Computed values

We ran r2SCAN+SOC on In2Pd4SnSbBi2 (Cm) (remark: doubtful: it includes the strain energy of another functional's geometry) and found that its InPd2SnBi–InPd2SbBi mixing energy (C2/m endmembers as reference) is 1.027 meV/atom.